rhombohedral AlPd₄Mg₃Y₁₆ (R3m, No. 160) by r²SCAN => formation enthalpy -0.4 eV atom⁻¹
orthorhombic Ga₈YCa₂ (Immm, No. 71) by r²SCAN => formation enthalpy -0.6 eV atom⁻¹
monoclinic Pd₄Hf₃Sb₄ (Pm, No. 6) by r²SCAN => formation enthalpy -0.6 eV atom⁻¹
tetragonal Cu₃Te₂ (P4̄2₁m, No. 113) by r²SCAN => formation enthalpy -0.1 eV atom⁻¹
MgZr4In (Cmmm) by r²SCAN => formation enthalpy -0.2 eV atom⁻¹
monoclinic Ga₂Zn₃Ca₂ (C2/m, No. 12) by r²SCAN => formation enthalpy -0.4 eV atom⁻¹
monoclinic Y₃Se₄ (C2/m, No. 12) by r²SCAN+rVV10 => formation enthalpy -2.2 eV atom⁻¹
tetragonal Y₂La₂CSb₂ (I4/mmm, No. 139) by r²SCAN+rVV10 => formation enthalpy -1.1 eV atom⁻¹
monoclinic PdSbTe (P2₁/c, No. 14) by r²SCAN+rVV10 => formation enthalpy -0.4 eV atom⁻¹
triclinic Mn₃Mg₂La₅O₁₅ (P1̄, No. 2) by r²SCAN+U => formation enthalpy -3.2 eV atom⁻¹
orthorhombic IrCoFeNb (Pmmm, No. 47) by r²SCAN => formation enthalpy -0.2 eV atom⁻¹
monoclinic Ca₂N₂Cl (C2/c, No. 15) by r²SCAN => formation enthalpy -1.4 eV atom⁻¹
Ta3Nb4In (P4/mmm) by r²SCAN => formation enthalpy 0.0 eV atom⁻¹
orthorhombic GaIrLa (Pnma, No. 62) by r²SCAN => formation enthalpy -0.9 eV atom⁻¹
monoclinic PdCa₄N (C2/c, No. 15) by r²SCAN => formation enthalpy -0.6 eV atom⁻¹
hexagonal Ga₅Co₂ (P6₃/mmc, No. 194) by r²SCAN => formation enthalpy -0.1 eV atom⁻¹
C16H20CoN14 (P-1) by r²SCAN+rVV10 => formation enthalpy 0.0 eV atom⁻¹
orthorhombic Al₃PtCa (Pnma, No. 62) by r²SCAN => formation enthalpy -0.8 eV atom⁻¹
orthorhombic AuHI (Fmmm, No. 69) by r²SCAN+rVV10 => formation enthalpy 0.0 eV atom⁻¹
orthorhombic Al₂AuPd₈ (Immm, No. 71) by r²SCAN => formation enthalpy -0.5 eV atom⁻¹
MnCr2WO8 (Cmmm) by r²SCAN+U => formation enthalpy -2.2 eV atom⁻¹
rhombohedral ScBi₂CaO₆ (R3, No. 146) by r²SCAN => formation enthalpy -2.2 eV atom⁻¹
tetragonal CuPtTi (I4mm, No. 107) by r²SCAN => formation enthalpy -0.7 eV atom⁻¹
orthorhombic FeFr₂Te₂ (Ibam, No. 72) by r²SCAN+rVV10 => formation enthalpy -0.8 eV atom⁻¹
BaNiIr2 (R3m) by r²SCAN => formation enthalpy -0.2 eV atom⁻¹
K2U(PO4)2 (P-3) by r²SCAN+U => formation enthalpy -2.9 eV atom⁻¹
Ti4MnPd15 (P4/mmm) by r²SCAN => formation enthalpy -0.6 eV atom⁻¹
monoclinic InY₄ (C2/m, No. 12) by r²SCAN => formation enthalpy -0.2 eV atom⁻¹
tetragonal CoScGe (P4/nmm, No. 129) by r²SCAN => formation enthalpy -0.6 eV atom⁻¹
Ca3Sc2(SeO3)6 (R-3c) by r²SCAN => formation enthalpy -2.0 eV atom⁻¹
triclinic TiIn₂FeO₆ (P1, No. 1) by r²SCAN+U => formation enthalpy -2.2 eV atom⁻¹
Zr2Mn3Ni4 (C2/m) by r²SCAN => formation enthalpy -0.3 eV atom⁻¹